Task: estimate the GGA-PBEsol result for hexagonal BaPt [P6_3/mmc].
Answer: ΔH_f -0.70 eV atom⁻¹

Q: What does PET-OMat-S (machine-learned potential) give for a (100)-oriented tetragonal Mg6RhAg surface [I4/mmm] (film 6.8 angstroms in thickness)?
A: The E_surf is 0.83 J/m².

Task: estimate the GGA-PBEsol result for the (100) surface of Pd5Se [C2/m] (3.8 Å film).
Answer: workfunction 4.81 eV

Q: What does TM give for a Nb_{Zr} center in a sheet of Hf2ZrS4Se2 (sublattice concentration 1/4)?
A: The electron affinity (EA) is 5.29 eV.